DFT results

We ran HSE06-D3(BJ)//r²SCAN+rVV10 on the ligand transfer F* + BBr3 → Br* + BFBr2, which hands Br to a top Si atom (originally bonded to 3 O and 1 F) on α-cristobalite SiO2(101) slab with a surface concentration of 4.9 F atoms per nm² (1.63 nm² surface cell) (remark: r2SCAN+rVV10 missed its lab check on barriers) and found that its E(TS) − E(adsorbed state) is 1.41 eV, its saddle-point energy relative to the separated reactants is 0.98 eV, its reverse barrier height referenced to the adsorbed products is 1.52 eV and its Ea,overall (largest rise from any state to a later one, incl. desorption) is 1.41 eV. When the etch step (*Si)2(*SiBr)SiBr + HBr(g) → (*Si)2SiBr2 + *SiHBr (HBr breaking the Si-Si dimer bond) on Si(100)-(2×1) surface with every surface dimer terminated by one Br per atom (1.18 nm² surface cell) is calculated with HSE06-D3(BJ)//r²SCAN+rVV10 (remark: r2SCAN+rVV10 missed its lab check on barriers), the E(TS) − E(adsorbed state) is 2.04 eV, the saddle-point energy relative to the separated reactants is 1.81 eV, the activation energy of the reverse reaction is 1.41 eV and the max_(i<j) (Ej − Ei) along the reaction path is 2.04 eV.